* diamond cubic Si (Fd-3m), S on Si's site next to interstitial N, net spin 0 μB at charge +1 and 1 μB at charge 0: DD-r²SCAN (remark: depends on the cell's size; such barriers missed their lab check, and real ones can be far lower) ΔE$_{b}$ for e⁻ capture (Marcus), initial charge state +1 0.04 eV
* dissociation of adsorbed CH$_{2}$OH into HCHO* and H* on Si-terminated t-WSi$_{2}$(112) (tetragonal): harmonic transition-state theory on rev-vdW-DF2 (remark: this method missed its lab check on barriers) log10 of the forward rate coefficient in s⁻¹ at 200 °C 5.3, log10 of the forward rate coefficient in s⁻¹ at 300 °C 6.5, log10 of the forward rate coefficient in s⁻¹ at 400 °C 7.3, base-10 logarithm of the per-site reverse rate constant in s⁻¹ at 300 °C and unit coverages 0.6